Simulation summary

crystal & symmetry & case & method & remark & surface energy per unit area [J m⁻²] \\
\hline
W4C3 & R-3m, #166 & (11-20) surface, film 7.5 angstroms in thickness & PET-OMat-S (machine-learned potential) & - & 2.30 \\
TiTa8 & I4/mmm, #139 & (100) surface, film 19.6 angstroms in thickness & HSEsol & doubtful: it includes the strain energy of another functional's geometry & 2.78 \\
FeNi2 & Cmcm, #63 & (001) surface, film 5.2 angstroms in thickness & EAM (force field) & - & 1.84 \\
Sr2Zn3As2O2 & I4/mmm, #139 & (100) surface, film 8.1 angstroms in thickness & vdW-DF-C09 & doubtful: it includes the strain energy of another functional's geometry & 1.23 \\
ZrPd5Ag2 & I4/mmm, #139 & (100) surface, film 10.1 angstroms in thickness & EAM (force field) & - & 1.48 \\
Sr2NbO4 & I4/mmm, #139 & (100) surface, film 4.0 angstroms in thickness & HSE06 hybrid DFT & doubtful: it includes the strain energy of another functional's geometry & 0.79 \\
Mg2CdS2Se & Cmc21 & (010) surface, 10.7 Å film & HISS & doubtful: it includes the strain energy of another functional's geometry & 0.51 \\
PtAu3 & P-6m2 & (11-20) surface, 5.6 Å film & GGA-PBEsol & - & 1.44 \\